free-standing (110) slab of monoclinic (P21/c) HfO₂ with 8 cation layers, lateral cell dimensions optimized, as-cut areas used, no adsorbates by r2SCAN+rVV10 (remark: not checked against measurements) -> effective coordination number in cation layer 1 from the surface, averaged over both faces 5.4, effective coordination number in cation layer 2 from the surface, averaged over both faces 6.5, effective coordination number in cation layer 3 from the surface, averaged over both faces 6.6, effective coordination number in cation layer 4 from the surface, averaged over both faces 6.7
unsupported 5-cation-layer (111) slab cleaved from ferroelectric o-ZrO₂ (Pca21), c as the polar axis, biaxial strain of +3%, no adsorbates by r2SCAN+rVV10 (remark: not checked against measurements) -> eff. coordination no., cation layer 1 from the positive-polarization side 5.4, eff. coordination no., cation layer 2 from the positive-polarization side 6.3, eff. coordination no., cation layer 3 from the positive-polarization side 6.3, eff. coordination no., cation layer 4 from the positive-polarization side 6.4, eff. coordination no., cation layer 5 from the positive-polarization side 5.4
free-standing (010) slab of monoclinic (P21/c) Hf₀.₅Zr₀.₅O₂ with 6 cation layers, interleaved Hf and Zr planes, each face modified by 1 replacement(s) of one O with 2 Cl per 27 Å² cell by r2SCAN+rVV10 (remark: not checked against measurements) -> effective coordination number CN_eff for cation plane 1, starting from the termination with the higher vacuum level 6.0, effective coordination number CN_eff for cation plane 2, starting from the termination with the higher vacuum level 6.7, effective coordination number CN_eff for cation plane 3, starting from the termination with the higher vacuum level 6.8, effective coordination number CN_eff for cation plane 4, starting from the termination with the higher vacuum level 6.7, effective coordination number CN_eff for cation plane 5, starting from the termination with the higher vacuum level 6.7, effective coordination number CN_eff for cation plane 6, starting from the termination with the higher vacuum level 5.4
a free-standing (001) film of 6 cation layers cut from anatase (I41/amd) TiO2, at +2% biaxial strain, bare by r2SCAN+rVV10 (remark: not checked against measurements) -> effective coordination number in cation layer 1 from the surface, averaged over both faces 3.9, effective coordination number in cation layer 2 from the surface, averaged over both faces 6.0, effective coordination number in cation layer 3 from the surface, averaged over both faces 6.0